DFT results

tetragonal NaAg2Cl3 (space group I4/mmm), Se_Cl center (next to 5 Ag and 1 Na), sublattice concentration 1/15 by PBEsol => substitutional energy 1.38 eV
rock-salt ZnO, Sn_Zn center, sublattice concentration 1/27 by r2SCAN => substitutional energy 2.89 eV
α-BiSeO3Cl, Al_Se center, sublattice concentration 1/4 by MACE-MPA-0+D3(BJ) (machine-learned potential) => substitutional energy -2.80 eV
Mg2InAl3O8 (space group C2/m), Co substituting for Al (4-fold site), 1 in 6 by r2SCAN => substitutional energy 5.63 eV
tetragonal Ba2MgZn3Si4 (space group P-4m2), K_Ba center, sublattice concentration 1/8 by SevenNet-0 (machine-learned potential) => substitutional energy 1.48 eV
cubic Ca2PtAu (space group Fm-3m), Y_Ca center, sublattice concentration 1/16 by HSE06 (remark: doubtful: it includes the strain energy of another functional's geometry) => substitutional energy -0.59 eV
Rb2PdSe2 (space group Immm), Ba substituting for Rb, 1 in 16 by r2SCAN+SOC (remark: doubtful: it includes the strain energy of another functional's geometry) => substitutional energy -1.11 eV
NbMo3S4Se4 (space group Pmm2), I substituting for S (next to 3 Mo), 1 in 16 by PET-OMat-S (machine-learned potential) (remark: doubtful: it includes the strain energy of another functional's geometry) => substitutional energy 1.31 eV